At the ωB97M-V/SMD//B3LYP-D4 with 12 explicit outer waters and a learned potential's vibrations level, the aqueous conversion of [RuO2F(OH)2]⁻ (trigonal bipyramidal, singlet) to [RuO2F(OH)2(H2O)]⁻ (octahedral, triplet) (balanced with H2O(l)) (remark: not checked against measurements; unsure by about 10 kJ/mol; a closed shell was kept, though an open one is lower) shows a standard Gibbs energy change (ΔG°, 25 °C) of 23.0 kJ/mol. According to r²SCAN ΔSCF on r²SCAN+rVV10 geometries, an N atom (in C6H20HfN3O3Zr; bonded to 2 C and Zr; one of 3 alike) of the adsorbed product of the step Hf-O-H* + Zr(NMe2)4 → Hf-O-Zr(NMe2)3* + HNMe2 (earlier: HfCl4 binds at O-H and loses Cl as HCl, then H2O replaces the grafted group's Cl with OH, releasing HCl (three times)) on SiO2(101) (α-cristobalite, single SiOH: 4.9 nm⁻²) (0.61 nm⁻² coverage) (remark: not checked against measurements; the product may have lower forms) has a binding-energy shift of the N 1s photoelectron peak relative to the N site bonded to 2 C and Zr in the gas-phase TDMAZ precursor of 0.14 eV, an initial-state ΔBE of N 1s (reference: N bonded to 2 C and Zr in Zr(NMe2)4 vapor) of 0.74 eV and a final-state (screening) part of the N 1s shift (relative to N bonded to 2 C and Zr in gaseous Zr(NMe2)4) of -0.60 eV. According to r²SCAN+rVV10, a t-HfO2 (101) slab in vacuum (P42/nmc, 5 cation layers) (surface cell repeated 2 by 1, nothing adsorbed, indexed using cell edges of 3.6, 3.6 and 5.2 Å) (remark: not checked against measurements) has an effective coordination number (ECoN) of cation layer 1, counted from the surface (average of the two surfaces) of 6.2, an effective coordination number (ECoN) of cation layer 2, counted from the surface (average of the two surfaces) of 7.1 and an effective coordination number (ECoN) of cation layer 3, counted from the surface (average of the two surfaces) of 7.0. At the rev-vdW-DF2//r²SCAN+rVV10 level, the removal of one surface atom as H2O(g) on restructured bare (010) surface of β-Ga2O3 following adsorption of 10.2 hydrogen atoms per square nanometer (cell area 1.37 nm²) (remark: not checked against measurements; a rebuilt layer, which a real surface needn't reach; an upper bound) shows a lowest-energy removal cost among the sites examined, any ligands taken off the surface of 1.62 eV. At the ωB97M-V//ωB97X-D3(BJ) level, the gas-phase ion-pair formation e⁻ + RuO2I → RuOI⁺ + O⁻ + e⁻ (remark: not checked against measurements; unsure, as CCSD(T) disagrees; a ground state's spin is unsure; spin-contaminated) shows a thermochemical threshold Eth(0 K) of 12.10 eV. According to r²SCAN+rVV10, Ge-doped tetragonal Hf0.5Zr0.5O2 (P42/nmc) with 6.25% of the cation sites substituted (-1% biaxial strain relative to the polar phase's (111) plane, lowest-energy orientation for this phase, one Hf15Zr15Ge2O64 SQS cell) (remark: not checked against measurements; the tetragonal cell is distorted, and is tetragonal only on average) has a minimum pseudocubic lattice parameter of 5.063 Å, a median of the three pseudocubic lattice parameters of 5.089 Å and a pseudocubic long-axis length of 5.217 Å. According to r²SCAN+rVV10, a perovskite (BaTiO3)_8 cell with 1 O missing and Al occupying 2 of the Ti positions (lowest-energy configuration found, zero stress, space group P4mm, pseudocubic axes with a ≤ b ≤ c) (remark: this method missed its lab check; the cell is polar, so this may be a frozen ferroelectric's response) has a wavenumber of the soft transverse optical phonon polarised along a of 105 cm^-1, a soft-mode wavenumber along b of 105 cm^-1, a soft-mode frequency ωs in the c direction of 176 cm^-1, a fractional soft-mode contribution to ε_ion along a of 0.57, a relative weight of the soft mode in the phonon part of the permittivity (E ∥ b) of 0.57 and a soft-mode fraction of the ionic dielectric constant along c of 0.37. According to HSE06 on r²SCAN geometries, an H atom (neighbours Zn at 1.77 Å (which has 4 O), In at 1.84 Å (4 O); nearest O at 2.38 and 2.39 Å) at an O vacancy holding one H (charge 0; as H on metal; the missing O was bonded to 2 In and 2 Zn; nearest metals In at 2.0 Å, Zn at 2.1 Å, In at 2.2 Å, Zn at 2.3 Å and Zn at 3.0 Å) in amorphous In-Zn-O with In:Zn = 1:1 (remark: not checked against measurements; a learned potential made the glass; it may ionize in a larger cell; this form is never the stable one in HSE06) has a ¹H isotropic hyperfine coupling constant of 15.6 MHz, a weakest principal hyperfine coupling to the hydrogen-1 nucleus of 14.7 MHz, a middle eigenvalue of the ¹H hyperfine matrix (ordered by magnitude) of 15.1 MHz and a strongest principal hyperfine coupling to the hydrogen-1 nucleus of 17.1 MHz.